Calculated properties

With DFT (PBE), we obtain for RbCaBr2I (#51) (fixed CsCaBr2I cell) a lowest optical phonon at the zone centre (negative if imaginary) of -28.73 cm⁻¹.

Calculations on ordered W0.5Mo0.5S2 (#187) (biaxially strained by +2% in the (0001) plane, cell otherwise fixed) with DFT (LDA) yield a lowest optical phonon at the zone centre (negative if imaginary) of 34.32 cm⁻¹.

Calculations on YScAl2N4 (#10) (-1% isotropic strain within the (001) plane) with SevenNet-0 (machine-learned potential) yield a lowest optical phonon at the zone centre (negative if imaginary) of 109.4 cm⁻¹.

With DFT (PBEsol), we obtain for α-PbO2-type TiO2 (ε_[001] = -1%, uniaxial) a lowest optical phonon at the zone centre (negative if imaginary) of 147.5 cm⁻¹.

Calculations on In2GaAlO6 (R3) with SevenNet-l3i5 (machine-learned potential) yield a lowest optical phonon at the zone centre (negative if imaginary) of 135.0 cm⁻¹.

Calculations on B4NP3 (#160) with GFN1-xTB (tight binding) yield a lowest optical phonon at the zone centre (negative if imaginary) of 162.1 cm⁻¹.

Calculations on CdZnSe2 (R3m) (+3% biaxial strain in the (0001) plane) with PET-OMAD-S+D3(BJ) (machine-learned potential) yield a lowest optical phonon at the zone centre (negative if imaginary) of 40.20 cm⁻¹.

Calculations on VWNbO6 (#8) with PET-OMat-S (machine-learned potential) (remark: doubtful: it relaxed to a cell whose proportions differ from the given one's by over 8%) yield a lowest optical phonon at the zone centre (negative if imaginary) of -111.3 cm⁻¹.

Calculations on wurtzite CdO (P63mc) with BLYP+D3(BJ) yield a lowest optical phonon at the zone centre (negative if imaginary) of 61.73 cm⁻¹.

Calculations on ordered Ta0.5Nb0.5Cl4 (#89) with PET-OMat-S (machine-learned potential) yield a lowest optical phonon at the zone centre (negative if imaginary) of -125.1 cm⁻¹.

With DFT (PBEsol), we obtain for Sn2Zn3As2O2 (I4/mmm) a lowest optical phonon at the zone centre (negative if imaginary) of -143.4 cm⁻¹.

With DFT (PBE), we obtain for ZrN (#194) (ε_[1-100] = -1%, uniaxial) a lowest optical phonon at the zone centre (negative if imaginary) of 169.5 cm⁻¹.

Calculations on BaTi2HfO6 (#123) with MACE-MPA-0 (machine-learned potential) yield a lowest optical phonon at the zone centre (negative if imaginary) of -168.5 cm⁻¹.

With DFT (LDA), we obtain for hexagonal-diamond Ge (P63/mmc) a lowest optical phonon at the zone centre (negative if imaginary) of 47.15 cm⁻¹.

With rigid-ion Morse (force field), we obtain for ordered Mg0.5Zn0.5O (#160) (+1.5% isotropic strain within the (0001) plane) a lowest optical phonon at the zone centre (negative if imaginary) of 119.8 cm⁻¹.

With DFT (PBE), we obtain for InAl2P2As (#156) ([1-100]–[11-20] shear strain: +3.38%) a lowest optical phonon at the zone centre (negative if imaginary) of 54.90 cm⁻¹.

With optB88-vdW, we obtain for HfS2 (P-3m1) (on the lattice of HfSe2) a lowest optical phonon at the zone centre (negative if imaginary) of 125.3 cm⁻¹.

With DFT (PBEsol), we obtain for MnSe (#194) (ε_[0001] = +0.5%, uniaxial) a lowest optical phonon at the zone centre (negative if imaginary) of 98.66 cm⁻¹.

With DFT (PBEsol), we obtain for cubic RbBiO3 (fixed CsBiO3 cell) a lowest optical phonon at the zone centre (negative if imaginary) of 102.4 cm⁻¹.

Calculations on Al2NP (P3m1) with DFT (LDA) yield a lowest optical phonon at the zone centre (negative if imaginary) of 146.7 cm⁻¹.

Calculations on WMoNbO9 (P4mm) with SevenNet-0 (machine-learned potential) yield a lowest optical phonon at the zone centre (negative if imaginary) of -225.4 cm⁻¹.

In experiments on LiF (Fm-3m), the refractive index is 1.39 (at 580 nm). In experiments on LiF (rock salt, Fm-3m), the electronic permittivity is 1.92. Calculations on wurtzite LiF (P63mc) with DFT (PBEsol) yield a lowest optical phonon at the zone centre (negative if imaginary) of 145.3 cm⁻¹, a mean electronic relative permittivity of 1.905, a long-wavelength refractive index (mean over directions) of 1.380 and a birefringence (extraordinary less ordinary index) of 0.005.

With r2SCAN+rVV10, we obtain for NbTe2 (#194) a lowest optical phonon at the zone centre (negative if imaginary) of 24.30 cm⁻¹.

With SevenNet-l3i5 (machine-learned potential), we obtain for FeCoNi6 (#166) a lowest optical phonon at the zone centre (negative if imaginary) of 94.19 cm⁻¹.

With DFT (PBEsol), we obtain for CuAlO2 (#166) a lowest optical phonon at the zone centre (negative if imaginary) of -125.8 cm⁻¹.

With optB88-vdW, we obtain for ordered ZnSe0.5Te0.5 (#160) a lowest optical phonon at the zone centre (negative if imaginary) of 42.56 cm⁻¹.

Calculations on cubic In2Ge2O7 (at 1.5 gigapascals) with DFT (PBEsol) yield a lowest optical phonon at the zone centre (negative if imaginary) of 60.55 cm⁻¹, a mean electronic relative permittivity of 4.727, a long-wavelength refractive index (mean over directions) of 2.174 and a birefringence (extraordinary less ordinary index) of 0.000.

With SevenNet-0 (machine-learned potential), we obtain for rock salt SnTe (-3% isotropic strain within the (001) plane) a lowest optical phonon at the zone centre (negative if imaginary) of 22.50 cm⁻¹.

With PET-OMat-S (machine-learned potential), we obtain for Pb2HgTe3 (#44) a lowest optical phonon at the zone centre (negative if imaginary) of 14.98 cm⁻¹.

Calculations on ordered Sc0.75Al0.25N (#215) with SevenNet-0+D3(BJ) (machine-learned potential) yield a lowest optical phonon at the zone centre (negative if imaginary) of 212.5 cm⁻¹.

Calculations on CaMgAsBr (#25) with SevenNet-0 (machine-learned potential) yield a lowest optical phonon at the zone centre (negative if imaginary) of 43.95 cm⁻¹.

With MACE-MPA-0 (machine-learned potential), we obtain for NbSiO4 (#109) a lowest optical phonon at the zone centre (negative if imaginary) of 30.91 cm⁻¹.